DFT results

With DFT-PBE, we obtain for cubic Hg$_{3}$Zn in Fm$\bar{3}$m, #225 (remark: doubtful: it includes the strain energy of another functional's geometry) a relative total energy (Pm$\bar{3}$m phase taken as zero) of -3.12 meV/atom.
Calculations on orthorhombic CsI$_{3}$Pb in Amm2, #38 with MACE-MPA-0 (machine-learned potential) yield a relative total energy (Pm$\bar{3}$m phase taken as zero) of -18.70 meV/atom.
Calculations on Sb in Im-3m with DFT-PBE (remark: doubtful: it includes the strain energy of another functional's geometry) yield a relative total energy (Pm$\bar{3}$m phase taken as zero) of 189.1 meV/atom.
With rSCAN, we obtain for Pd3Fe in I4/mmm (remark: doubtful: it includes the strain energy of another functional's geometry) a relative total energy (Pm$\bar{3}$m phase taken as zero) of 2.45 meV/atom.
With PET-OMAD-S (machine-learned potential), we obtain for rhombohedral Bi a relative total energy (Pm$\bar{3}$m phase taken as zero) of -17.05 meV/atom.
Calculations on tetragonal BaO$_{3}$Ti in P4mm, #99 with DFT (LDA) yield a relative total energy (Pm$\bar{3}$m phase taken as zero) of -0.75 meV/atom.
With rSCAN, we obtain for hexagonal AlO$_{3}$Y (remark: doubtful: it includes the strain energy of another functional's geometry) a relative total energy (Pm$\bar{3}$m phase taken as zero) of -5.80 meV/atom.
With DFT-PBEsol, we obtain for orthorhombic O$_{3}$SrZr in Amm2, #38 (remark: doubtful: it includes the strain energy of another functional's geometry) a relative total energy (Pm$\bar{3}$m phase taken as zero) of -4.48 meV/atom.